Calculated properties

1. GaSn3 [Pm-3m]: DFT (LDA) (remark: doubtful) avg. Fermi velocity vF 8.780 10⁵ m/s
2. InTi3 [P4/mmm]: DFT (r2SCAN) (remark: doubtful) avg. Fermi velocity vF 2.471 10⁵ m/s
3. PoZr [P63/mmc], +1.5% [1-100] uniaxial strain, lateral dimensions fixed: PBEsol+SOC (remark: doubtful) avg. Fermi velocity vF 3.365 10⁵ m/s
4. CuGaNi2 [P4/mmm]: DFT-PBEsol (remark: doubtful) avg. Fermi velocity vF 3.758 10⁵ m/s
5. CaIPZr [R3m], in the unit cell of SrZrPI: DFT (r2SCAN) avg. Fermi velocity vF 1.479 10⁵ m/s
6. SnTi3 [Pm-3m], +1.6% (001) biaxial strain: hybrid DFT (HSE06) avg. Fermi velocity vF 2.305 10⁵ m/s, strain energy 3.040 meV/atom, average in-plane stress (tensile positive) 1.737 GPa
7. MoPt3 [Pm-3m], +1.5% (001) biaxial strain, out-of-plane dimension fixed: DFT (r2SCAN) (remark: doubtful) avg. Fermi velocity vF 3.637 10⁵ m/s
8. AlAu2Zr [Fm-3m]: DFT-PBEsol (remark: doubtful) avg. Fermi velocity vF 6.725 10⁵ m/s
9. HfInV2 [P4/mmm], in the unit cell of HfZr2In: AM05 (remark: doubtful) avg. Fermi velocity vF 1.709 10⁵ m/s
10. Ni2TaZn [P4/mmm]: HSEsol (remark: doubtful) avg. Fermi velocity vF 5.381 10⁵ m/s
11. HgTe [P63/mmc], P = 1 GPa: optPBE-vdW (remark: doubtful) avg. Fermi velocity vF 2.821 10⁵ m/s
12. NiY [P63/mmc]: hybrid DFT (HSE06) (remark: doubtful) avg. Fermi velocity vF 7.025 10⁵ m/s